| Crystal | Space group | Functional | E_form [eV atom⁻¹] |
|---|---|---|---|
| Cd2Hg2Zn3Te7 | R3m | HSE06 | -0.5 |
| HfTi2Zn3 | P4/mmm | RPA@r²SCAN | -0.2 |